With DD-RSH-CAM, we obtain for KTlPb2Cl6 [R3] (+3% biaxial strain in the (10-10) plane) a computed band gap of 4.89 eV.
With optPBE-vdW, we obtain for Pb3SnS2Se2 [Cmmm] (at 6 GPa) a computed band gap of 0.00 eV.